Computed values

Q: What does HSE06 hybrid DFT give for tetragonal SrCaAsBr (P4/mmm)?
A: The calculated minimum direct band gap is 0.406 eV.

Task: estimate the PBE0@PBE result for Nb2O5 (Pbam).
Answer: calculated minimum direct band gap 5.189 eV
In experiments on Nb2O5 (orthorhombic, Pbam), the band gap is 3.5 eV.

Q: What does r2SCAN meta-GGA give for tetragonal Ba2TiSnO6 (P4/mmm) (uniaxially strained by +2.4% along [001], zero transverse strain)?
A: The calculated minimum direct band gap is 2.429 eV.

Q: What does GW (G0W0@PBE) give for orthorhombic BTO (+2% isotropic strain within the (100) plane)?
A: The calculated minimum direct band gap is 4.620 eV.
Experiment gives unstrained BaTiO3 (tetragonal, P4mm) a smallest direct gap of 3.05 eV (single crystal, 298 K, from k^2 extrapolation, optical absorption edge).